DFT results

Calculations on Ti at the coincidence interface of Ru(0001) with Al-terminated α-Al2O3(0001) (0.76 nm² of interface per solute atom, surface cell ratio 3:1, relative rotation 30°, residual Al2O3 strain -1.6% / -1.6%) with GGA-PBEsol (remark: not checked against measurements; an idealized interface, with no sites tried inside the Al2O3; the cell's two interfaces act on each other across the thin layer) yield a ΔE_seg for the most stable segregation site, bulk Ru substitutional reference (negative = attractive) of -0.70 eV.

Calculations on a defect pair of a gallium vacancy and an interstitial hydrogen atom (V(Ga)–H(i)) in InGaZnO4 in P2/m, monoclinic (Ga and Zn ordered in rows, charge -1, spin 1/2, about C1 symmetry, nucleus: Zn with 4 O at 1.96 to 2.00 Å, 2.0 Å from the atom with the most spin) with HSE (remark: this charge is never the stable one; the isotropic part lacks core polarization) yield an isotropic part of the zinc-67 hyperfine coupling of -15.8 MHz and a ⁶⁷Zn dipolar hyperfine coupling T (A∥ = a_iso + 2T) of -1.26 MHz.

Calculations on the [TiF3(H2O)3] species in an aqueous medium (octahedral coordination, spin doublet) with ωB97M-V/SMD//B3LYP-D4 with no outer waters yield an IAO charge on Ti of 1.45 e, an average intrinsic atomic orbital (IAO) charge per F ligand of -0.64 e, a mean IAO partial charge on the H₂O ligands of 0.15 e, a charge of the most positive hydrogen atom in the intrinsic atomic orbital basis of 0.436 e and a spin population on Ti of 0.96.

Calculations on O on P's site next to P on In's site in zinc-blende InP in F-43m (in its lowest form at each charge) with HSE (remark: an unsure charge correction) yield a relaxation volume of the defect with charge +3, electron chemical potential at the VBM of 4.1 Å^3 and a relaxation volume at charge +3, Fermi level at the bottom of the conduction band of 46.7 Å^3.

Calculations on an unsupported (0001) slab of corundum-type α-Al2O3 (space group R-3c) containing 8 cation layers (hkl for a 4.8 × 4.8 × 13.0 Å cell, ε_biax = +2%, bare) with r²SCAN+rVV10 (remark: this method missed its lab check) yield a Δd_1,2/d_bulk (cation layers counted from the surface, average of both surfaces) of -21.6 %, a Δd_2,3/d_bulk (cation layers counted from the surface, average of both surfaces) of 3.3 %, a Δd_3,4/d_bulk (cation layers counted from the surface, average of both surfaces) of 1.0 % and a Δd_4,5/d_bulk (cation layers counted from the surface, average of both surfaces) of -0.7 %.

Calculations on the vapor-phase conversion of WCl6 and BH3 into WHCl5 and BH2Cl by exchange of ligands with CCSD(T)//ωB97X-D3(BJ) (ωB97X-V for some structures) (remark: not checked against measurements; one step's saddle wasn't found in DFT; its basis overbinds saddles with such heavy atoms, so the barrier is probably too low) yield a singlet TS enthalpy at 298 K with respect to the isolated reactants (step 1 of 2) of 21.7 kJ/mol.

With scalar-relativistic ωB97M-V, we obtain for an isolated pair of neutral Mg and Nb atoms (lowest electronic state found, relative to the separate atoms) (remark: not checked against measurements) an interatomic potential at 0.2 Å of 9235.3 eV, an interatomic potential at 0.25 Å of 5705.2 eV, an interatomic potential at 0.3 Å of 3715.0 eV, an interatomic potential at 0.35 Å of 2546.9 eV, an interatomic potential at 0.4 Å of 1825.7 eV and an interatomic potential at 0.45 Å of 1347.3 eV.

Calculations on the rupture of the silicon–silicon bond in a Si(SiH3)(OH)2-SiH3 cluster representing silicon by HF together with H3O⁺ in aqueous medium (1 M pre-complexed etchant, +3 explicit H2O, associative route) with ωB97M-V/SMD//B3LYP-D4 (remark: this method missed its lab check; the change with temperature is unreliable) yield an overall free-energy barrier ΔG‡ (80 °C, largest climb from the reactants or any earlier minimum) of 98.2 kJ/mol and a log10 of the Eyring rate constant per bond (s⁻¹) at 80 °C and 1 M preassociated etchant of -1.7.

With r²SCAN+rVV10//rev-vdW-DF2, we obtain for the reaction CH3C(CH)O* + O* → CH3C(C)O* + OH* on the Ni(111) surface (remark: the same calculation in rev-vdW-DF2 missed its lab check) an activation energy Ea (reference: reactants adsorbed separately) of 1.29 eV.

With r²SCAN+rVV10, we obtain for rearranged OH-terminated amorphous Ta2O5 after adsorption of 3.1 HF/nm² (1.27 nm² slab cell) (remark: from a provisional projection; one patch of a glass that a learned potential made) an arithmetic mean of the F-Ta ICOHP over added F atoms bonded to 1 Ta of -6.08 eV and a ⟨ICOBI⟩(F–Ta), added F, CN_Ta = 1 of 0.69.

Calculations on surface-bound Mo(NH3)Cl3 on (001)-oriented, Mo/N-terminated beta-phase Mo2N with RPBE//rev-vdW-DF2 (remark: the same calculation in rev-vdW-DF2 missed its lab check; some starts fell apart, so it may be short-lived) yield a formation energy relative to Mo(s), HCl(g), NH3(g) and H2(g) of -3.78 eV.

Calculations on α-ZrSb2 (r²SCAN geometry, c < a < b setting) with LAK + Boltzmann transport with a constant relaxation time (remark: the same calculation in r2SCAN missed its lab check on Hall coefficients for a constant mean free path; the mean Hall coefficient's sign depends on the scattering that is assumed; so anisotropic that a polycrystal's value can lie far from the mean) yield an ordinary RH at 295 K (H ∥ a, low-field limit, negative if electron-like) of -18.5 ×10⁻¹⁰ m³/C, an ordinary low-field Hall coefficient RH for B ∥ b at 295 K (negative for electrons) of -6.94 ×10⁻¹⁰ m³/C, a low-field ordinary RH (295 K, H ∥ c) of -57.3 ×10⁻¹⁰ m³/C and an ordinary ⟨RH⟩ (295 K, B → 0, orientation average) of -27.6 ×10⁻¹⁰ m³/C.